Crystal, Space group, System, Method, Remark, Result
an isolated pair of neutral Se and Ba atoms, -, "lowest electronic state found, head-on collision, by centre-of-mass energy", scalar-relativistic PBE0, not checked against measurements, classical turning point at 1000 eV 0.683 Å; classical turning point at 3000 eV 0.4803 Å
hydroxylated wz-ZnO(0001) (5.6 μ-OH nm⁻²), -, "O atom (bonded to H and C, and to Zn of the surface; donating an H bond to O) of intact adsorbed acetic acid, θ = 0.92 nm⁻²", r2SCAN ΔSCF on r2SCAN+rVV10 geometries, "the slab has an unscreened polarization field; the slab's own field lowers the top's lines by roughly 0.2 eV against the substrate's; at best metastable, as a reacted form is lower; a bond of the surface opens", "O 1s XPS binding energy referred to the vacuum level of the surface before adsorption and calibrated to a single measured peak 535.43 eV; XPS chemical shift of O 1s from the substrate component 2.15 eV; O 1s CLS in the initial-state approximation, relative to the substrate peak 0.93 eV"
"indium zinc oxide (amorphous, 1 In per 1 Zn)", -, "O atom (of a hydroxyl; neighbours In at 2.20 Å (which has 4 O), In at 2.24 Å (6 O), In at 2.27 Å (5 O); H at 1.007 Å; 1.01 Å from the defect) at interstitial H (charge -1; as a hydroxyl; nearest metals Zn at 2.3 Å, In at 2.5 Å, In at 2.6 Å, In at 2.8 Å and In at 2.8 Å)", HSE06 ΔSCF on r2SCAN geometries, "a learned potential made the glass; metals trap two of the electrons, and in HSE06 such forms are almost never as stable as charge +1; includes a lasting rearrangement of the glass; without the cell's charged background, about 0.2 eV higher per unit of positive charge", ΔE_B(O 1s) with respect to the pristine-film O average 1.10 eV
monoclinic zirconia, -, "pair made of a carbon atom occupying an oxygen lattice site and an oxygen vacancy defect (C_O–Vac_O), ground-state structure at each charge state q", hybrid DFT (HSE06), not checked against measurements, "relaxation volume in charge state 0 4.1 Å^3; slope of the defect formation energy versus biaxial strain in the (001) plane (tensile positive) for charge state 0 -53 meV/%; slope of defect formation energy vs. axial tensile strain, uniaxial stress in the [100] direction, q = 0 -31 meV/%"
MgAl2O4 spinel, Fd-3m, As on Mg's site, DD-RSH-CAM, -, maximum stable charge state 3 e; lowest stable charge state -1 e
orthorhombic AsGeSe, "Pnna, #52", "copper interstitial (Cu_i), using elemental reference phases for the atomic chemical potentials", hybrid DFT (HSE06), a lower state may be missing; not checked against measurements, formation energy with the Fermi level at midgap 0.17 eV; ground-state defect charge for E_F − E_V = E_g/2 1 e; energy of formation for net charge +1 with the electron chemical potential at the VBM -0.98 eV
cubic hafnium nitride, "Fm-3m, #225", "brittle cleavage parallel to the (110) crystallographic plane, stepped cut, 4.52 × 6.40 Å cell", DFT (r2SCAN), not checked against measurements; r2SCAN probably overstates the clean faces' magnetism, "relaxed cleavage energy (sum over both faces, most stable structure found in r2SCAN) 4.63 J/m2"
Si dangling bond (two Si and one O back bonds) near the interface of HfO2 on Si(001) with a SiO2 interlayer, -, "0.5 Å into the Si from interface 4, the lower (001) face of Si against SiO2, total charge 0, reaction: Si-H + NH3 → Si-NH2 + H2", HISS, one path at one site in one model; not checked against measurements, transition-state energy E_TS referenced to the isolated neutral passivated dangling bond and NH3(g) 1.44 eV
the aqueous reaction H2O + Ge(GeH3)3(OGeH3) → GeH3(OH) + Ge(OH)(GeH3)3, -, "undissociated molecules at 1 mol/L in pure water, no explicit solvent", PBE0-D3(BJ)/SMD//B3LYP-D4, checked against only a few measurements, free energy of reaction ΔG_r (T = 25 °C) -4.1 kJ mol⁻¹
a parallel bilayer of SnS2 on H-MoTe2 in AbA CaB stacking, -, "sites lettered from the bottom, anions in capitals, strained to a common lattice", rev-vdW-DF2 with spin-orbit coupling, "not checked against measurements; rough, as the gap is nearly or fully closed", VBM energy at K with the top-side vacuum level set to zero -5.285 eV; wavefunction weight on layer 1 from the bottom at the valence band edge E_v 100 %; wavefunction weight on layer 2 from the bottom at the valence band edge E_v 0.00 %; CBM energy at the M point referenced to the top-surface vacuum level -5.390 eV; wavefunction weight on layer 1 from the bottom at the conduction band edge E_c 3 %; wavefunction weight on layer 2 from the bottom at the conduction band edge E_c 97 %
reactant complex of the gas-phase reaction MoF6 + cyclo[NHSiH2NHSiH2] → Mo(cyclo[NSiH2NHSiH2])F5 + HF, -, singlet; second reactant: a molecular model of a silazane ring of two Si; surface modeled: silicon nitride, PBE0-D3(BJ)//ωB97X-D3(BJ), not checked against measurements; a structure keeps a stray imaginary mode, "H_rel (298 K, separated reactants as zero) -30.8 kJ mol⁻¹"
rutile titanium dioxide, "P42/mnm, #136", "oxygen vacancy defect (Vac_O), charge +1, spin 1/2, about Cs symmetry, nucleus: Ti with 6 O at 1.91 to 1.99 Å, 3.51 Å from the atom with the most spin", PBEsol on HSE06 geometries, "not checked against measurements; the defect's images may have set the spin's place; its structure isn't quite that of the measured centre; the sign means little, as η is near 1", ⁴⁷Ti QCC -10.6 MHz